DFT (PBEsol) gives neutral Y on the Mg site (YMg) (next to 4 Mg and 4 Y) in Mg2YAg (F-43m) (32-atom supercell, elemental reference states) a formation enthalpy of 0.87 eV.
HSE06 hybrid DFT predicts that the (110) surface plane of NiAlGe (F-43m) (3.9 Å thick layer) has a calculated band gap E_g of 0.00 eV.
DFT (PBEsol) predicts that Cd2Zn3S4Se (I-4m2) (remark: without LO-TO splitting) has a highest optical phonon frequency at Γ of 314 cm^-1.
SOGGA predicts that a Cl dopant on a F site (ClF) in a sheet of AcFBrI (1 of 9 replaced) (remark: doubtful: it includes the strain energy of another functional's geometry) has a substitutional energy of 3.14 eV.